A15 Nb3Sb by r2SCAN => density of states within about 0.4 eV of the Fermi energy 0.537 states/eV per atom
CdO (Fm-3m), neutral oxygen vacancy defect (VO), 32-atom host supercell by PBE+U => density of states within about 0.4 eV of the Fermi energy 0.037 states/eV per atom
ordered Sn0.25Si0.125Ge0.625 (P-42m) by r2SCAN => density of states within about 0.4 eV of the Fermi energy 0.036 states/eV per atom, mixing energy relative to Si3Ge5 and Sn3Ge5 in the P-43m structure 26.74 meV per atom
GeSi5C5Sn (Cm), neutral Si vacancy (site 5 of 5), 36-atom cell by PBEsol => density of states within about 0.4 eV of the Fermi energy 0.041 states/eV per atom
ordered PtS0.5Se1.5 (P3m1) by PBE+D3(BJ) => density of states within about 0.4 eV of the Fermi energy 0.230 states/eV per atom
ordered Hf0.5Zr0.5TaO4 (Pm) by PBEsol => density of states within about 0.4 eV of the Fermi energy 0.395 states/eV per atom
PbCdTe2 (R-3m), Sb substituting for Te, 1 in 14 by LDA => density of states within about 0.4 eV of the Fermi energy 0.239 states/eV per atom
AgY (Pm-3m), neutral yttrium-on-silver antisite (YAg), 32-atom host supercell by LDA => density of states within about 0.4 eV of the Fermi energy 1.016 states/eV per atom